First-principles data

With r²SCAN, we obtain for Sc3Ru2Ge (P4/mmm) a mean Bader charge (Sc) of 1.49 e, a mean Bader charge (Ru) of -1.58 e and a mean Bader charge (Ge) of -1.30 e.

Calculations on Zn3MnSe4 (P-43m) with r²SCAN yield a mean Bader charge (Zn) of 0.84 e, a mean Bader charge (Mn) of 1.13 e and a mean Bader charge (Se) of -0.91 e.

Calculations on K3YSc2S6 (C2/m) with r²SCAN yield a mean Bader charge (K) of 0.80 e, a mean Bader charge (Y) of 2.03 e, a mean Bader charge (Sc) of 1.90 e and a mean Bader charge (S) of -1.38 e.

With r²SCAN, we obtain for HfZr3Al8 (P3m1) a mean Bader charge (Hf) of 0.86 e, a mean Bader charge (Zr) of 0.97 e and a mean Bader charge (Al) of -0.47 e.

With r²SCAN, we obtain for BaSr4Ca2 (C2/m) a mean Bader charge (Ba) of 0.32 e, a mean Bader charge (Sr) of 0.31 e and a mean Bader charge (Ca) of -0.78 e.

With r²SCAN, we obtain for Cr2Ni6Ru (C2/m) a mean Bader charge (Cr) of 0.79 e, a mean Bader charge (Ni) of -0.20 e and a mean Bader charge (Ru) of -0.41 e.

With r²SCAN, we obtain for La2UPuN6 (P21/c) a mean Bader charge (La) of 1.98 e, a mean Bader charge (U) of 2.49 e, a mean Bader charge (Pu) of 2.20 e and a mean Bader charge (N) of -1.44 e.

With r²SCAN, we obtain for CuSeS (Pmn21) a mean Bader charge (Cu) of 0.61 e, a mean Bader charge (Se) of -0.12 e and a mean Bader charge (S) of -0.49 e.

Calculations on Na(C2H5O2N)(NO3) (Cc) with r²SCAN yield a mean Bader charge (Na) of 0.91 e, a mean Bader charge (C) of 1.02 e, a mean Bader charge (O) of -0.88 e, a mean Bader charge (N) of -0.15 e and a mean Bader charge (H) of 0.35 e.

Calculations on Ba3LaHf2O9 (P-3m1) with r²SCAN yield a mean Bader charge (Ba) of 1.59 e, a mean Bader charge (La) of 2.08 e, a mean Bader charge (Hf) of 2.67 e and a mean Bader charge (O) of -1.36 e.

Calculations on AuIn6Ge2 (P-62m) with r²SCAN yield a mean Bader charge (Au) of -1.08 e, a mean Bader charge (In) of 0.37 e and a mean Bader charge (Ge) of -0.58 e.

Calculations on CsGe (P-43n) with r²SCAN yield a mean Bader charge (Cs) of 0.70 e and a mean Bader charge (Ge) of -0.70 e.

Calculations on BaAuGa (P213) with r²SCAN yield a mean Bader charge (Ba) of 1.26 e, a mean Bader charge (Au) of -1.28 e and a mean Bader charge (Ga) of 0.02 e.

Calculations on NbNi9Al2 (P4/mmm) with r²SCAN yield a mean Bader charge (Nb) of 1.28 e, a mean Bader charge (Ni) of -0.59 e and a mean Bader charge (Al) of 2.00 e.

With r2SCAN+rVV10, we obtain for Ca3In2As4 (C2/c) a mean Bader charge (Ca) of 1.45 e, a mean Bader charge (In) of 0.72 e and a mean Bader charge (As) of -1.45 e.

Calculations on Cs3LiCe2Te6 (C2/m) with r2SCAN+rVV10 yield a mean Bader charge (Cs) of 0.75 e, a mean Bader charge (Li) of 0.91 e, a mean Bader charge (Ce) of 1.71 e and a mean Bader charge (Te) of -1.10 e.